DFT results

crystal, space group, system, functional, result
Nb7Pt, I4/mmm, -, r2SCAN meta-GGA, volume 17.5 Å³ per atom
BaSbAsO6, P312, -, evGW0@r2SCAN, theoretical smallest direct gap 6.035 eV
Rb2Al2PbSn, P4mm, +2.25% shear strain between [110] and [001], r2SCAN meta-GGA, mean distance to the nearest neighbour 3.108 Å; shortest distance from Al to its first shell of neighbours 2.851 Å; longest distance from Al to its first shell of neighbours 2.916 Å
TaPt3, Pmmn, on the lattice of TaAu3, GGA-PBEsol, density of states within about 0.4 eV of the Fermi level 0.623 states/eV per atom; shear modulus (Hill average) 56.65 GPa; Young's modulus (Hill average) 152.6 GPa; Poisson's ratio (Hill average) 0.347; longitudinal speed of sound in a polycrystal 3.586 km/s; transverse speed of sound in a polycrystal 1.735 km/s